First-principles data

At the r2SCAN+rVV10 with HSE06 band edges level, Br on Se's site in K3NbSe4 (Pnma) (site 8d at 0.17 0.57 0.95, in the growth that favours it most) (remark: further charges may be stable) shows a formation energy at the VBM for charge state +1 of -0.17 eV, a formation energy at the VBM for charge state 0 of 1.58 eV and a formation energy at the VBM for charge state -1 of 4.39 eV. According to r2SCAN+rVV10 with HSE06 band edges, selenium on the chlorine site (Se_Cl) in monoclinic AlICl6 (P21, no. 4) (2a site at (0.31, 0.71, 0.47)) (remark: further charges may be stable) has a PL FWHM (300 K, electron capture, initial charge 0) of 0.49 eV. At the r2SCAN+rVV10 level, tetragonal AgZn2InTe4(101) surface (I-42m, no. 121) (a half layer of Ag termination above Te, from the bulk band edges) shows an EA of 4.15 eV. According to r2SCAN+rVV10 with HSE06 band edges, a selenium vacancy defect (Vac_Se) in hexagonal tungsten sulfoselenide (WSeS) (P-6m2, no. 187) (at the defect's most favorable μ limit) has a defect formation enthalpy with the Fermi energy at midgap of 1.84 eV. At the r²SCAN level, monoclinic Mg2TaN3(100) surface (C2/c, no. 15) (MgN termination above TaN) shows a depth of empty surface states below the conduction band minimum of 0.21 eV and a tensile surface stress τ averaged over in-plane directions of -3.3 N/m. According to RPA+ on HSE06's orbitals, H_i migration in α-quartz silica (charge state +1) (remark: this method missed its lab check) has a migration barrier along [0 0 1] of 0.40 eV. At the r2SCAN with HSE06 band edges level, cobalt on the arsenic site (Co_As) in aktashite (Cu6Hg3As4S12) (site multiplicity 9, Wyckoff letter b, coordinates 0.17, 0.12, 0.99) shows a (0/-) charge transition level above the VBM of 0.54 eV and a (0/-) charge transition level below the CBM of 0.71 eV. According to r²SCAN, the complex formed by manganese on the gallium site and scandium on the gallium site (Mn_Ga–Sc_Ga) in gallium nitride (GaN) has a binding energy of the complex ((Mn_Ga–Sc_Ga) (q = +2) formed from Mn_Ga (q = +2) + Sc_Ga (q = 0), positive if bound) of 0.14 eV, a binding energy of the complex ((Mn_Ga–Sc_Ga) (q = +1) formed from Mn_Ga (q = +1) + Sc_Ga (q = 0), positive if bound) of 0.13 eV, a binding energy of the complex ((Mn_Ga–Sc_Ga) (q = 0) formed from Mn_Ga (q = 0) + Sc_Ga (q = 0), positive if bound) of 0.13 eV and a binding energy of the complex ((Mn_Ga–Sc_Ga) (q = -1) formed from Mn_Ga (q = -1) + Sc_Ga (q = 0), positive if bound) of 0.08 eV. At the DD-RSH-CAM level, mercury on the magnesium site (Hg_Mg) in cubic ordered Mg0.75Hg0.25Se (P-43m, no. 215) shows a (2+/0) charge transition level above the VBM of 0.56 eV and a (2+/0) charge transition level below the CBM of 2.48 eV. At the r2SCAN+U level, monoclinic La3WO7(010) surface (P21/m, no. 11) (2 O termination above LaW, from the bulk band edges) shows an EA of 2.56 eV. At the HSE level, tetragonal MgFeAlO4(001) surface (P4122, no. 91) (a half layer of Mg termination above O, from the bulk band edges) shows an E_vac − E_VBM of 6.59 eV. According to r2SCAN with HSE06 band edges, magnesium on the silicon site (Mg_Si) in high-temperature clinoenstatite (magnesium metasilicate) (C2/c, no. 15) has a zero-phonon line (ZPL) for electron capture at q = -1 of 3.38 eV, a relaxation energy for electron capture in charge state -1 of 1.37 eV, an average vibrational quantum for electron capture by a centre of charge -1 of 69 meV, a S (Huang–Rhys, lower bound) for e⁻ capture at q = -1 of 20.0, a classical nonradiative multiphonon (NMP) barrier for electron capture in charge state -1 of 0.73 eV and a free-to-bound emission peak (radiative electron capture, initial q = -1) of 2.01 eV.